r2SCAN+rVV10 gives NF3 adsorbed on OH-terminated amorphous HfO2 (6.7 OH nm⁻²) (intact molecule, surface coverage 0.84 nm^-2) (remark: one small patch, and a learned potential made the glass) a shortest bond from adsorbate N to surface Hf of 2.74 Å and a largest change in F-N bond length on adsorption of -0.011 Å.